DFT results

Q: What does DD-PBE0 on HSE06 geometries give for a pair made of a Li interstitial defect and Ca replacing Ga in hexagonal gallium nitride (charge +1, spin 1/2, about Cs symmetry, nucleus: Ga with 4 N at 1.92 to 1.96 Å, 1.96 Å from the atom with the most spin, mean of 2 alike) (remark: the isotropic part lacks core polarization)?
A: The isotropic hyperfine parameter a(⁶⁹Ga) is -86.0 MHz and the dipolar hyperfine coupling T(⁶⁹Ga) (A∥ = A_iso + 2T) is -1.49 MHz.

Q: What does r2SCAN on HSE06 geometries give for Ir replacing Ga in β-gallium oxide (C2/m, no. 12) (charge +1, spin 1/2, on the Ga site with 6 O at a mean 2.00 Å, about Cs symmetry, nucleus: Ga with 6 O at 1.92 to 2.10 Å, 3.1 Å from the atom with the most spin, mean of 2 alike) (remark: the isotropic part lacks core polarization; in a test radical the isotropic part was over 25% off the all-electron value)?
A: The isotropic hyperfine parameter a(⁶⁹Ga) is -13.0 MHz and the dipolar hyperfine coupling T(⁶⁹Ga) (A∥ = A_iso + 2T) is 0.41 MHz.